When HgK$_{2}$Cl$_{2}$F$_{2}$ (Pbam) is calculated with r2SCAN, the theoretical band gap is 3.1 eV. When Ir$_{2}$Y$_{3}$ (R$\bar{3}$) is calculated with r2SCAN, the states at the Fermi level is 0.54 per eV per atom. We ran r2SCAN on CuCa$_{3}$Si$_{3}$ (C2/m) and found that its plasma frequency is 2.58 eV, its rms Fermi velocity is 4.81 ×10⁵ m/s, its resistivity times mean free path is 37.3 ×10⁻¹⁶ Ω m², its lowest plasma frequency is 1.62 eV, its highest plasma frequency is 3.45 eV and its resistivity times mean free path along best axis is 22.2 ×10⁻¹⁶ Ω m². We ran r2SCAN on Ag$_{6}$BaSe$_{4}$ (I4/mmm) and found that its bulk over shear modulus is 3.92, its longitudinal sound speed is 3.28 km/s, its transverse sound speed is 1.43 km/s, its mean sound speed is 1.61 km/s, its Debye temperature is 168 K and its minimum lattice thermal conductivity is 0.42 W/(m K). We ran r2SCAN+rVV10 on NpMg$_{2}$Tl$_{3}$Se$_{6}$ (C2/m) and found that its net moment is 0.0 μB per atom. We ran r2SCAN+rVV10 on C$_{7}$H$_{10}$N$_{2}$ (P2$_{1}$/c) and found that its energy above hull is 105 meV/atom, its cohesive energy is 4.69 eV/atom and its density is 1.24 g/cm³. We ran r2SCAN+U+rVV10 on VIn$_{2}$CsCl$_{6}$ (P2$_{1}$/c) and found that its band centre from the valence band top (filled shells, V 3d) is -2.65 eV, its electrons per atom (filled shells, Cl 3p) is 5.5 and its band centre from the valence band top (filled shells, Cl 3p) is -3.50 eV. We ran r2SCAN+rVV10 on BaTe$_{3}$S$_{6}$ (Cmc2$_{1}$) and found that its gap slope with pressure is -69.5 meV/GPa, its theoretical gap slope with log volume is 1.60 eV, its theoretical least direct gap slope with log volume is 1.16 eV and its hydrostatic bulk modulus is 23.0 GPa. When Na<sub>4</sub>CoCr<sub>3</sub>O<sub>8</sub> (C2/m) is calculated with HSE06, the theoretical band gap is 3.3 eV. When Yb6NpO12 (R-3) is calculated with r2SCAN+U, the theoretical least direct gap is 0.70 eV. When NiYSrO$_{4}$ (I4mm) is calculated with r2SCAN+U, the interband ε2 (0.5 eV) is 3.9, the interband ε2 (0.75 eV) is 4.2, the interband ε2 (1 eV) is 4.0, the interband ε2 (1.25 eV) is 5.2, the interband ε2 (1.5 eV) is 2.9 and the interband ε2 (2 eV) is 1.9. We ran r2SCAN+rVV10 on Li4CuAt5 (R3m) and found that its energy above hull is 31 meV/atom, its density is 5.60 g/cm³ and its formation energy with spin-orbit coupling is -0.771 eV/atom. When Al$_{3}$CuMg (Pnma) is calculated with r2SCAN, the resistivity times mean free path along worst axis is 24.3 ×10⁻¹⁶ Ω m². When AgLa$_{4}$C (C2/c) is calculated with r2SCAN, the electrons per atom (filled shells, La 5d) is 2.2, the band centre from the Fermi level (filled shells, La 5d) is -1.34 eV, the electrons per atom (filled shells, La 4f) is 0.1, the band centre from the Fermi level (filled shells, La 4f) is -1.35 eV, the electrons per atom (filled shells, Ag 4d) is 9.7 and the band centre from the Fermi level (filled shells, Ag 4d) is -5.11 eV. When Mo$_{2}$V (Cmcm) is calculated with r2SCAN, the elastic constant (C11) is 447 GPa, the elastic constant (C12) is 147 GPa, the elastic constant (C13) is 152 GPa, the elastic constant (C22) is 366 GPa, the elastic constant (C23) is 223 GPa and the elastic constant (C33) is 381 GPa. When RhCa$_{2}$As$_{2}$ (C2/m) is calculated with r2SCAN, the field gradient Vzz (Rh) is 9.11 ×10²¹ V/m² and the field gradient's asymmetry (Rh) is 0.55. We ran r2SCAN+rVV10 on BiRhY$_{2}$ (P2$_{1}$/m) and found that its plasma frequency is 1.98 eV, its rms Fermi velocity is 4.37 ×10⁵ m/s, its resistivity times mean free path is 58.5 ×10⁻¹⁶ Ω m², its lowest plasma frequency is 1.15 eV, its highest plasma frequency is 2.51 eV and its resistivity times mean free path along best axis is 39.7 ×10⁻¹⁶ Ω m². When In$_{2}$Ba$_{4}$Se$_{2}$S$_{5}$ (P4/mbm) is calculated with r2SCAN+rVV10, the electron density of states mass is 0.40 m_e, the effective density of conduction states at 300 K is 6.4e+18 per cm³, the distance to the next conduction band is 0.23 eV, the hole mass is 1.5 m_e, the hole density of states mass is 7.8 m_e and the effective density of valence states at 300 K is 5.5e+20 per cm³. When GaIn$_{2}$Mg (P4/mmm) is calculated with r2SCAN, the mean Bader charge (Mg) is 1.50 e, the mean Bader charge (In) is -0.46 e and the mean Bader charge (Ga) is -0.57 e. When PuTh$_{2}$Na$_{3}$N$_{6}$ (C2/m) is calculated with r2SCAN, the nearest neighbours (Pu–N) is 2.14 Å, the nearest neighbours (Th–N) is 2.43 Å and the nearest neighbours (Na–N) is 2.54 Å. When Ti$_{2}$P$_{2}$O$_{12}$Se (Cc) is calculated with r2SCAN, the distance to the next valence band is 0.04 eV. We ran r2SCAN on Pd$_{9}$La$_{2}$Ca (R$\bar{3}$m) and found that its reflectance (450 nm) is 49 %, its reflectance (550 nm) is 52 %, its reflectance (633 nm) is 59 % and its reflectance (650 nm) is 59 %. When Sr$_{3}$Cs$_{2}$I$_{8}$ (C2/m) is calculated with r2SCAN+rVV10 shifted to the HSE06 gap, the onset of direct absorption at 1 per μm is 5.15 eV, the theoretical onset above band gap is 0.12 eV, the onset of direct absorption at 10 per μm is 5.55 eV, the direct absorption at 589 nm is 0.00 per μm and the efficiency of an ideal solar cell 0.5 μm thick by direct absorption is 0.0 %. We ran r2SCAN on Cu$_{2}$RuSc$_{4}$ (R$\bar{3}$m) and found that its volume is 19 Å³ per atom. We ran r2SCAN on Sn$_{2}$CoSc$_{2}$ (I4$_{1}$/amd) and found that its mean Bader charge (Sc) is 1.39 e, its mean Bader charge (Co) is -0.97 e and its mean Bader charge (Sn) is -0.91 e. We ran r2SCAN on TaMn5Al4 (P4/mmm) and found that its nearest neighbours (Mn–Al) is 2.65 Å and its nearest neighbours (Ta–Ta) is 2.79 Å. When K4Tl3Br8 (C2/m) is calculated with r2SCAN+rVV10, the nearest neighbours (Tl–Br) is 3.15 Å and the nearest neighbours (K–Br) is 3.18 Å. When LiMgBeH5 (C2/c) is calculated with r2SCAN shifted to the HSE06 gap, the refractive index at long wavelengths is 1.76, the electronic permittivity is 3.10, the refractive index at 589 nm is 1.80, the birefringence at long wavelengths is 0.018, the birefringence at 589 nm is 0.020 and the Abbe number is 29. When GaRhHf$_{4}$ (I422) is calculated with r2SCAN, the shear modulus is 49.2 GPa, the Young's modulus is 132 GPa, the Poisson ratio is 0.34, the density is 12.7 g/cm³, the hydrostatic bulk modulus is 138 GPa and the universal anisotropy index is 0.21. We ran r2SCAN+U on Cu7Mn11O24 (C2/m) and found that its volume is 10 Å³ per atom. We ran r2SCAN on InTh$_{2}$ (I4/mcm) and found that its permittivity at 633 nm (ε1) is -13 and its permittivity at 633 nm (ε2) is 27. We ran r2SCAN on Zn$_{2}$Cu$_{3}$Ba (P6/mmm) and found that its plasma frequency is 5.81 eV, its rms Fermi velocity is 7.33 ×10⁵ m/s, its resistivity times mean free path is 11.6 ×10⁻¹⁶ Ω m², its lowest plasma frequency is 4.67 eV, its highest plasma frequency is 7.59 eV and its resistivity times mean free path along best axis is 7.25 ×10⁻¹⁶ Ω m².